Q: What does optB86b-vdW give for Ca₂Cu (space group Pnma, No. 62)?
A: The D_calc is 2.71 g/cm³, the energy relative to the most stable decomposition products is -5 meV/atom and the density of states at the Fermi level is 0.75 per eV per atom.

Task: estimate the DFT (r2SCAN) result for Al₂C (space group P6₃/mmc, No. 194).
Answer: D_calc 2.78 g/cm³, energy relative to the most stable decomposition products 101 meV/atom and cohesive energy Ec 5.00 eV/atom